Calculated properties

formula, space group, system, method, remark, specific surface energy [J/m^2]
Ti3Al5, C2/m, (001) surface, r²SCAN, -, 1.46
CsRbCd2BrCl5, Pmc21, (100) surface, r2SCAN+rVV10, -, 0.31
(11-20)-oriented rhombohedral TiVO3 surface, R3c, -, r²SCAN, -, 1.66
(110)-oriented tetragonal VCr2 surface, I4/mmm, -, r²SCAN, -, 2.69
B14As3P11, P3m1, (01-11) surface, r2SCAN+rVV10, may be polar, 1.85
Cd27Be6Ga2S35, P1, (01-1) surface, r²SCAN, -, 0.56
(0001)-oriented rhombohedral Ba6Cd2As2S5 surface, R-3m, -, r2SCAN+rVV10, -, 0.67
(101)-oriented tetragonal Ir3PdSi2 surface, P-4m2, -, r²SCAN, -, 2.05
trigonal MgNb2O6 (magnesium metaniobate), P-3, (10-11) facet, r²SCAN, -, 0.64
CuTcO4, P3121, (10-12) surface, r2SCAN+U, -, 0.23
ZnO, Cmcm, (150) surface, r²SCAN, -, 0.92
(011)-oriented triclinic TlBi7In3IrTa4O28 surface, P1, -, r²SCAN, -, 0.89